Calculated properties

[RPBE on r²SCAN geometries] cubic intermetallic OsAl in Pm-3m, Os vacancy diffusion, self-diffusion, rich conditions limited only by precipitation of the pure elements or spontaneous vacancies, not by secondary compounds (remark: the same calculation in r2SCAN missed its lab check; an upper bound; diffusion in real samples may be far faster): Q with thermal equilibrium vacancies (Os-rich limit) = 3.97 eV, Q with thermal equilibrium vacancies (Al-rich limit) = 3.25 eV
[optB86b-vdW on r²SCAN geometries] hexagonal tantalum nitride TaN in P-62m, Pt diffusion via vacancies, Ta sublattice, paired with V_Ta, rich limits at the elemental references or the onset of spontaneous vacancy formation, other compounds not considered (remark: the same calculation in r2SCAN missed its lab check; may not be converged with the cell's size; diffusion in real samples may be far faster): Q with thermal equilibrium vacancies (Ta-rich limit) = 6.36 eV, Q with thermal equilibrium vacancies (N-rich limit) = 3.68 eV